According to r2SCAN + harmonic transition-state theory, O migration by the interstitial mechanism in NbAl3 [I4/mmm] (in the fastest direction, within the (001) plane, under 1 bar of O2, as if the solution stayed dilute and no compound formed) (remark: not checked against measurements; beyond the dilute limit, so only a formal value) has a log10 of the permeability in atoms/(m s) (100 °C) of 31.2, a log10 of the permeability in atoms/(m s) (400 °C) of 25.1 and a log10 of the permeability in atoms/(m s) (800 °C) of 22.4. According to detailed balance with unit sticking on RPBE//rev-vdW-DF2, AlH3 adsorbed on Ru(0001) (remark: the same calculation in rev-vdW-DF2 missed its lab check on binding energies) has a log10 of the desorption rate constant in s⁻¹ (200 °C) of -15.8, a log10 of the desorption rate constant in s⁻¹ (300 °C) of -10.3 and a log10 of the desorption rate constant in s⁻¹ (400 °C) of -6.4. At the rev-vdW-DF2 level, isolated hydrogen adatom on an unsupported 2H-MoS2 monolayer shows a most stable charge with Fermi level in mid gap of 1 e. According to HSE06-D3(BJ)//r2SCAN+rVV10, the reaction Ru(tmm)(CO)3 → Ru(tmm)(CO)2* + CO (Ru(tmm)(CO)3 = tricarbonyl(trimethylenemethane)ruthenium) at a full inhibitor layer of acetylacetone (enol) (bound by Hacac + OH* → C5H7O2* + H2O; 3.0 per nm²), less one molecule per cell, on hydroxylated monoclinic ZrO2 (-111) surface with a bridging OH density of 4.5 nm⁻² (simulation cell cross-section 1.33 nm²) (remark: not checked against measurements; a spectator ligand has slipped on or left its metal; the reference layer relaxed to a lower form) has a transition-state energy (relative to the separated reactants) of 1.37 eV, an activation barrier (from the adsorbed state) of 2.04 eV, a shift of the transition-state energy by the inhibitor (inhibited less uninhibited surface, each at its best site) of 0.66 eV, a reaction energy (from the separated reactants to the adsorbed products) of 0.96 eV and a reaction energy (from the separated reactants to the separated products) of 1.08 eV. According to PBEsol + Landauer transport, the nitrogen-containing Σ = 3 (111)[1-10] symmetrical tilt (coherent twin) boundary in face-centred cubic Cu (interstitial segregant, 6.02 atoms/nm² of boundary) (remark: the same calculation in r2SCAN missed its lab check on pure metals' clean boundaries; may not be converged) has a specific resistance added to the clean boundary's of 0.893 fΩ m², a specific resistance of 0.920 fΩ m², a mean electron reflection probability of 50.6 % and a Landauer conductance per area of 0.5504 ×10¹⁵ S/m². At the r2SCAN+rVV10 level, bis(cyclopentadienyl)cobalt adsorbed on a full inhibitor layer of bis(dimethylamino)dimethylsilane (bound by SiMe2(NMe2)2 → SiC6H17N2* + ½ H2; 0.7 per nm²) on bare cobalt(0001) (simulation cell cross-section 1.47 nm²) (remark: not checked against measurements) shows a molecular adsorption energy (negative if bound) of -1.02 eV. According to r²SCAN, K on Si's site in 3C-SiC [F-43m] (remark: the spin is unsure) has a unpaired electrons (charge 0) of 3, a unpaired electrons (charge -1) of 2, a local moment on the K atom (charge 0, in its PAW sphere) of 0.24 μB and a local moment on the K atom (charge -1, in its PAW sphere) of 0.19 μB. At the r2SCAN with half a core hole level, an O atom (neighbours Ga at 1.92 Å (which has 4 O), In at 2.19 Å (5 O), In at 2.23 Å (5 O), Zn at 2.23 Å (4 O); 3.85 Å from the defect) at an O vacancy (charge 0; the missing O was bonded to 2 Ga and 1 Zn; nearest metals Ga at 2.1 Å, Ga at 2.4 Å, Zn at 2.6 Å, In at 3.6 Å and In at 3.6 Å) in low-density amorphous InGaZnO4 (4.75 g/cm³) (1 eV smearing, energy calibration from the experimental ZnO peak position) (remark: not checked against measurements; a learned potential made the glass) shows a peak cross-section of the O K-edge absorption (1st of 3 peaks) of 1.01 Mb, a peak cross-section of the O K-edge absorption (2nd of 3 peaks) of 1.01 Mb and a peak cross-section of the O K-edge absorption (3rd of 3 peaks) of 0.50 Mb. According to PBEsol + Boltzmann transport with a constant mean free path, cubic ReO3 [Pm-3m] (r2SCAN structure) (remark: the same calculation in r2SCAN missed its lab check) has an apparent carrier density from the size of the mean Hall coefficient at 295 K of 2.54 ×10²² cm⁻³ and a Hall mobility at 295 K per nm of mean free path of 1.90 cm²/(V s). At the transition-state theory on r2SCAN+rVV10 level, the reaction SiH4 → SiH3* + H* (opening one of the surface's Si-O bonds) on dehydrated amorphous SiO2 with 1.4 free OH groups per nm² and strained, exposed Si atoms (surface cell area 1.45 nm², p = 10 Pa) (remark: this method missed its lab check on sticking probabilities; one patch of a glass that a learned potential made; the slab has a lower form) shows a Arrhenius activation energy of the reaction from the adsorbed state (250 °C) of 0.36 eV, a log10 of the prefactor of the reaction from the adsorbed state in s⁻¹ (250 °C) of 11.0, a log10 of the rate constant of the reaction from the adsorbed state in s⁻¹ (250 °C) of 7.5, a log10 of the reverse rate constant in s⁻¹ (250 °C) of -1.5 and a log10 of the forward rate per site in s⁻¹, ignoring the reverse reaction (250 °C) of 0.1. At the HSE06 on r2SCAN geometries level, an In atom (bonded to 5 O; to 6 O without the defect; 2.36 Å from the defect) at an O vacancy holding two H (charge 0; as two H on metals; the missing O was bonded to 3 In and 1 Ga; nearest metals Ga at 1.9 Å, In at 2.3 Å, In at 2.3 Å, In at 2.4 Å and In at 3.5 Å) in a-In–Ga–Zn–O with cation ratio In:Ga:Zn = 5:1:3 (remark: such values missed their lab check, which had only other elements; a learned potential made the glass) shows a quadrupole coupling C_Q of ¹¹⁵In of 165 MHz. At the r²SCAN level, W_Al in wurtzite AlN [#186] (charge state +3) shows a displacement of W from the lattice site of 0.06 Å.